- SiH₄ adsorbed on single-layer WSe₂ without a substrate, coverage 0.66 per nm², intact: r2SCAN+rVV10 min. nonbonded d(Si···Se), Si in adsorbate, Se in surface 3.56 Å, largest Si-H bond length change, adsorbed minus free molecule 0.002 Å